Computed values

[HSE06+D3] rhombohedral TiSHBr in R3m, No. 160, on the lattice of TiSHCl: mean nearest-neighbour distance = 2.184 Å, average distance from the Br site to its 6 nearest neighbors = 2.603 Å
[DFT-PBEsol] hexagonal FeCoSi in P6_3/mmc, No. 194, on the lattice of FeCoGa: mean nearest-neighbour distance = 2.374 Å, average distance from the Si site to its 11 nearest neighbors = 2.522 Å
[DFT (r2SCAN)] tetragonal Rb2Sc2Sb2S in I4/mmm, No. 139, on the lattice of Rb2Sc2Bi2S: mean nearest-neighbour distance = 2.925 Å, average distance from the Sb site to its 4 nearest neighbors = 3.143 Å
[DFT (r2SCAN)] tetragonal K2TeBrCl5 in I4mm, No. 107, +2.4% uniaxial strain along [100], other dimensions held: mean nearest-neighbour distance = 2.800 Å, shortest Br–neighbor distance in the first coordination shell = 2.696 Å, d_max from Br to its first coordination shell = 2.696 Å